Computed values

Crystal  Space group  System  Functional  Result
TiAg2MgSe4  #82  -  DFT-HSE06  elastic stiffness c13 42.69 GPa; elastic stiffness c33 57.12 GPa; elastic stiffness c44 14.14 GPa; Voigt-Reuss-Hill Poisson ratio ν_VRH 0.388; longitudinal acoustic velocity (polycrystalline average) 3.659 km s⁻¹; transverse sound velocity vt of the polycrystalline aggregate 1.567 km s⁻¹
Si4GeSn3  P3m1  -0.8% biaxial strain in the (0001) plane  N12  cell volume per atom 24.7 A^3/atom